BaRhZn2 (11-20) surface in R3m, 6.5 Å slab / DFT-r2SCAN / mean density of states in a window of roughly ±0.2 eV centred on E_F 0.383 states/eV per atom
InVSe2 in P-6m2 / DFT (LDA) / mean density of states in a window of roughly ±0.2 eV centred on E_F 0.576 states/eV per atom / average v_F 3.333 10⁵ m/s
FeZn2 in I4/mmm / DFT-PBEsol / mean density of states in a window of roughly ±0.2 eV centred on E_F 0.395 states/eV per atom / average v_F 5.510 10⁵ m/s / spin polarisation of the electronic states near the Fermi level -9.28 % / maximum site-projected spin moment 2.298 Bohr magnetons
PtNi2CuAl4 (110) surface in P4mm, 8.2 Å slab / r2SCAN+rVV10 / mean density of states in a window of roughly ±0.2 eV centred on E_F 0.436 states/eV per atom
NbW (110) surface in P4/nmm, 11.2 Å slab / MS1 / mean density of states in a window of roughly ±0.2 eV centred on E_F 1.263 states/eV per atom
HfNiSi2 (100) surface in P4/nmm, 3.7 Å slab / DFT-PBEsol (remark: doubtful) / mean density of states in a window of roughly ±0.2 eV centred on E_F 0.643 states/eV per atom
Ca5Pd4Ag (110) surface in P4/mmm, 5.0 Å slab / r2SCAN+SOC / mean density of states in a window of roughly ±0.2 eV centred on E_F 0.386 states/eV per atom
V3AsN (110) surface in Cmcm, 8.8 Å slab / optB88-vdW / mean density of states in a window of roughly ±0.2 eV centred on E_F 0.880 states/eV per atom